DFT results

Ag₈AuTe₆ (No. 148); r2SCAN+rVV10; E_form 0.0 eV/atom
TiV2C (Cmcm); r2SCAN; bulk modulus K 226 GPa
RbMn₂Ti₂O₇ (No. 44); r2SCAN+U; O 2p orbital occupancy per atom 5.0; band center ε_2p − E_F of occupied O states -4.54 eV
K2MgNpSe4 (P2/m); r2SCAN+rVV10; effective mass of electrons 14.00 m0